First-principles data

At the r²SCAN level, tetragonal Sn4PtRh3Sr2 [P-4m2] shows an imaginary part of the interband dielectric function at 0.5 eV of 100, an imaginary part of the interband dielectric function at 0.75 eV of 52, an imaginary part of the interband dielectric function at 1 eV of 30, an imaginary part of the interband dielectric function at 1.25 eV of 22, an imaginary part of the interband dielectric function at 1.5 eV of 14 and an imaginary part of the interband dielectric function at 2 eV of 10.
At the r²SCAN level, cubic AlPtRuMg [F-43m] shows an imaginary part of the interband dielectric function at 0.5 eV of 28, an imaginary part of the interband dielectric function at 0.75 eV of 15, an imaginary part of the interband dielectric function at 1 eV of 11, an imaginary part of the interband dielectric function at 1.25 eV of 9.9, an imaginary part of the interband dielectric function at 1.5 eV of 13 and an imaginary part of the interband dielectric function at 2 eV of 17.